First-principles data

Formula  Space group  Theory  ΔH_f [eV per atom]  experiment
BaCdO6Se2  R-3, No. 148  PBEsol  -1.48  -
1T-GeS2  -  RPA@r2SCAN  -0.39  GeS2 (phase not stated): formation enthalpy = -125.4 kJ/mol (298 K)